First-principles data

crystal & space group & case & method & remark & ω_max(Γ) [1/cm] \\
\hline
1T-HfSe2 & P-3m1 & [11-20] axis strained uniaxially by +1.6% & DFT-LDA & without LO-TO splitting & 217 \\
Na2TaNbO6 & Fm-3m & - & MACE-MPA-0 (machine-learned potential) & without LO-TO splitting & 931 \\
GaBAsSb & R3m & - & PET-OMat-S (machine-learned potential) & without LO-TO splitting & 667 \\
ordered Cs3P0.5As0.5 & P-6m2 & - & PET-OMat-S (machine-learned potential) & without LO-TO splitting & 114 \\